Task: estimate the HSE result for KNaSnF6 (Pna21).
Answer: calculated band gap Eg 7.88 eV